DFT results

AlI3 (P21/c) / vdW-DF3-opt2 / length of lattice vector a: 9.517 Å / b-axis length: 5.963 Å / length of lattice vector c: 11.792 Å / angle between the a and c axes: 107.88 °
orthorhombic ZnSb (Pbca) / r2SCAN / calculated band gap: 0.36 eV [expt.: band gap = 0.56 eV (orthorhombic, 0 K)]